Simulation summary

* Si: silicon with 5 H added, structure d59152: PBEsol energy from the start 0.06 eV